{"formula": "Lu3AsSe3", "sg": "R3m", "xc": "PET-OMat-S (machine-learned potential)", "volume [Å³/atom]": 24.1}
{"formula": "Pd3Ru", "sg": "Pm-3m", "xc": "SevenNet-l3i5 (machine-learned potential)", "volume [Å³/atom]": 15.0}
{"formula": "GaIn2N4Sc", "sg": "#12", "xc": "DFT (r2SCAN)", "volume [Å³/atom]": 11.6}
{"formula": "As4BaCaMg4", "sg": "#10", "case": "-1.6% biaxial strain parallel to (001)", "xc": "PET-OMAD-S (machine-learned potential)", "volume [Å³/atom]": 24.3}
{"formula": "AsHgI2N", "sg": "#38", "xc": "rev-vdW-DF2", "volume [Å³/atom]": 32.4}
{"formula": "kieserite-type H2MgO5Se", "sg": "#15", "xc": "SevenNet-l3i5 (machine-learned potential)", "volume [Å³/atom]": 11.3}
{"formula": "barium monoferrite (BaFe2S4)", "sg": "#87", "case": "uniaxially strained by -2% along [100]", "xc": "CHGNet 0.3.0 (machine-learned potential)", "volume [Å³/atom]": 21.0}
{"formula": "TaNbCN", "sg": "P-6", "case": "+1.5% biaxial strain in the (11-20) plane", "xc": "DFT-PBE", "volume [Å³/atom]": 12.1}